formula; symmetry; theory; spin moment of Y [μB]; spin moment of Fe [μB]; lab value
C15 Fe2Y; Fd-3m, cubic; rVV10; 0.31; 1.82; ordered moment = 1.77 μB (cubic, for Fe, from net magnetization and neutron Y moment)